DFT results

GLLB-SC predicts that ZnPbS$_2$ [P3m1] has a calculated minimum direct band gap of 2.373 eV.